compound & space group & functional & net magnetization [μ_B/atom] \\
\hline
Cu$_{3}$SnP$_{7}$ & P2$_{1}$/m & HSEsol & 0.00 \\